Computed values

formula	functional	result
fcc Cu(100) on top of rhombohedral Pd20Te7(11-20)	r2SCAN+rVV10	work of separation 2.80 J/m²; shortest distance across 2.51 Å; contact potential -0.297 eV
hexagonal ZnO(11-20) on top of mullite-type Bi2Al4O9(100), fit 2	r2SCAN+rVV10	work of separation 0.828 J/m²; shortest distance across 1.88 Å; interface dipole 1.99 eV
cubic GaSb(110) on top of orthorhombic Rb2PtS2(011), fit 2	r2SCAN+rVV10	work of separation 0.244 J/m²; shortest distance across 3.56 Å; interface dipole 1.29 eV
trigonal Ti2O(0001) on top of hexagonal C(0001)	r2SCAN+rVV10	work of separation 2.19 J/m²; shortest distance across 2.20 Å; contact potential 0.386 eV
hexagonal PbI2(0001) [4H polytype] on top of cubic Ge(111)	r2SCAN+rVV10	work of separation 0.265 J/m²; shortest distance across 3.22 Å; interface dipole -0.496 eV
tetragonal Ir3Si(101) on top of TiSi2(001) [Fddd]	r2SCAN+rVV10	work of separation 5.02 J/m²; shortest distance across 2.31 Å; contact potential 1.48 eV
Fm-3m Pt(100) on Fm-3m PtIn2(111), fit 3	r2SCAN+rVV10	work of separation 3.06 J/m²; shortest distance across 2.53 Å; contact potential 1.58 eV
P42/mnm CrO2(100) on I4/mmm In(001)	r2SCAN+rVV10	work of separation 1.91 J/m²; shortest distance across 2.11 Å; contact potential 2.34 eV